Computed values

Q: What does r2SCAN give for interstitial Mg in zinc-blende GaP (space group F-43m)?
A: The Bader charge of the Mg atom (defect charge +2) is 1.65 e and the Bader charge of the Mg atom (defect charge 0) is 1.64 e.

Q: What does r2SCAN+rVV10 give for a free-standing (110) film of 8 cation layers cut from polar orthorhombic (Pca21) HfO2 (polar axis c, with 5 H2O taken up on each face per 36 Å² cell) (remark: not checked against measurements; some molecules are loosely bound and turn easily; sensitive to the arrangement of H)?
A: The spacing between cation layers 1 and 2 (counted from the face with the higher vacuum level) is 1.583 Å, the spacing between cation layers 2 and 3 (counted from the face with the higher vacuum level) is 2.029 Å, the spacing between cation layers 3 and 4 (counted from the face with the higher vacuum level) is 1.590 Å, the spacing between cation layers 4 and 5 (counted from the face with the higher vacuum level) is 2.034 Å, the spacing between cation layers 5 and 6 (counted from the face with the higher vacuum level) is 1.591 Å and the spacing between cation layers 6 and 7 (counted from the face with the higher vacuum level) is 2.026 Å.

Task: estimate the r2SCAN+rVV10//rev-vdW-DF2 result for the CH₂CHCH* + O* → CH₂CCH* + OH* step on the (111) surface of Cu (remark: not checked against measurements).
Answer: reaction energy (each species adsorbed separately) -0.18 eV

Task: estimate the r2SCAN+rVV10 result for OsO₄ adsorbed on hydroxylated α-cristobalite SiO₂(101) with 4.9 single Si–OH groups per nm² (molecular adsorption, coverage 0.61 nm⁻²).
Answer: shortest bond from adsorbate Os to surface O 2.78 Å, shortest hydrogen bond (O-H···O, from the surface's H to the acceptor) 1.99 Å and largest change in Os-O bond length on adsorption 0.009 Å